First-principles data

We ran GGA-PBE on strontium titanate (SrTiO3) (space group Amm2, no. 38) ((010)-plane biaxial strain: -1%) and found that its ΔE vs. the undeformed cell is 2.726 meV per atom and its mean biaxial stress (tension positive) is -3.361 GPa. We ran GGA-PBEsol on 4H-zinc sulfide ((0001)-plane biaxial strain: +0.8%) and found that its min. optical phonon freq. at Γ (imag. as negative) is 55.11 cm^-1.